Calculated properties

crystal & system & method & remark & result \\
\hline
amorphous SiO2 with 4.1 OH per nm² & C atom (bonded to 3 H and Al) of intact adsorbed AlMeCl2, coverage 0.69 per nm² & PBEsol ΔSCF on r2SCAN+rVV10 geometries & not checked against measurements; one small patch, and a learned potential made the glass; the surface is metastable, as it has a lower form & core-level C 1s binding-energy shift (relative to C bonded to 3 H and Al in gaseous AlMeCl2) -1.34 eV \\
hydroxylated monoclinic HfO2(-111), with 2.3 terminal OH and 2.3 bridging OH per nm² & C atom (bonded to 2 H, C and Al; C-C 1.54 Å, C-Al 1.98 Å) of intact adsorbed AlEt3, coverage 0.76 per nm² & PBEsol ΔSCF on r2SCAN+rVV10 geometries & not checked against measurements; a bond of the surface opens & core-level C 1s binding-energy shift (relative to C bonded to 2 H, C and Al in gaseous AlEt3) -1.36 eV \\
bare Ru(0001) & C atom (in C2H5; bonded to 3 H and C) of the adsorbed product of the step ZnEt2 → ZnEt* + Et*, coverage 0.99 per nm² & r2SCAN ΔSCF on r2SCAN+rVV10 geometries & not checked against measurements; the product may have lower forms & core-level C 1s binding-energy shift (relative to C bonded to 3 H and C in gaseous ZnEt2, after adding the adsorbate-free surface's work function) -0.89 eV; initial-state part of the C 1s shift (relative to C bonded to 3 H and C in gaseous ZnEt2, after adding the adsorbate-free surface's work function) 1.44 eV; final-state (screening) part of the C 1s shift (relative to C bonded to 3 H and C in gaseous ZnEt2, after adding the adsorbate-free surface's work function) -2.33 eV \\
bare, unpassivated ($\bar{1}$11) surface of the monoclinic polymorph of ZrO$_2$ & C atom (in C5H7O2; bonded to O and 2 C; one of 2 alike) of reacted acetylacetone (enol) (split into C5H7O2 (on Zr) and H (on O)), coverage 0.75 per nm² & PBEsol ΔSCF on r2SCAN+rVV10 geometries & not checked against measurements; other products may be lower & core-level C 1s binding-energy shift (relative to C bonded to O and 2 C in gaseous Hacac, 1.31, 1.38 and 1.49 Å from its heavy neighbours) -0.77 eV \\
bare Cu(111) surface & C atom (in C5MoO5; bonded to O and Mo, and to Cu of the surface; one of 2 alike) of the adsorbed product of the step Mo(CO)6 → Mo(CO)5* + CO*, coverage 1.14 per nm² & PBEsol ΔSCF on r2SCAN+rVV10 geometries & not checked against measurements; the product may have lower forms & core-level C 1s binding-energy shift (relative to C bonded to O and Mo in gaseous hexacarbonylmolybdenum, after adding the adsorbate-free surface's work function) -2.43 eV \\
hydrogen-passivated Si(100)-2×1 surface with a single H on every dimer atom & C atom (in C13H17HfO; bonded to 3 H and C; 3.8 Å above the adsorbate-free surface's top heavy atom) of the adsorbed product of the step Si-H* + Hf(MeCp)2Me(OMe) → Si-Hf(MeCp)2(OMe)* + CH4, coverage 0.85 per nm² & r2SCAN ΔSCF on r2SCAN+rVV10 geometries & not checked against measurements; the product may have lower forms & core-level C 1s binding-energy shift (relative to C bonded to 3 H and C in gaseous Hf(MeCp)2Me(OMe)) -0.30 eV; initial-state part of the C 1s shift (relative to C bonded to 3 H and C in gaseous Hf(MeCp)2Me(OMe)) 0.86 eV; final-state (screening) part of the C 1s shift (relative to C bonded to 3 H and C in gaseous Hf(MeCp)2Me(OMe)) -1.16 eV \\
bare Ir(111) surface & C atom (bonded to 2 H, C and Al, and to Ir of the surface) of intact adsorbed AlEt3, coverage 0.98 per nm² & RPBE ΔSCF on r2SCAN+rVV10 geometries & not checked against measurements; partly dissociated, with a bond stretched by over 18% & core-level C 1s binding-energy shift (relative to C bonded to 2 H, C and Al in gaseous AlEt3, after adding the adsorbate-free surface's work function) 0.05 eV \\
clean α-Al$_2$O$_3$(0001) surface & C atom (bonded to H, 2 C and Pt; one of 3 alike) of intact adsorbed Pt(MeCp)Me3, coverage 0.73 per nm² & r2SCAN ΔSCF on r2SCAN+rVV10 geometries & not checked against measurements & core-level C 1s binding-energy shift (relative to C bonded to H, 2 C and Pt in gaseous Pt(MeCp)Me3, 1.41, 1.43 and 2.33 Å from its heavy neighbours) -0.05 eV; initial-state part of the C 1s shift (relative to C bonded to H, 2 C and Pt in gaseous Pt(MeCp)Me3, 1.41, 1.43 and 2.33 Å from its heavy neighbours) 0.73 eV; final-state (screening) part of the C 1s shift (relative to C bonded to H, 2 C and Pt in gaseous Pt(MeCp)Me3, 1.41, 1.43 and 2.33 Å from its heavy neighbours) -0.78 eV \\